Simulation summary

hcp scandium (P6₃/mmc) by r²SCAN+D3 → bulk modulus 59 GPa [observed: bulk modulus 56.7 GPa (298 K)]
rocksalt vanadium nitride (Fm3̄m) by optB88-vdW → bulk modulus 321 GPa [observed: VN (B1, Fm-3m): bulk modulus 268 GPa (film on MgO substrate)]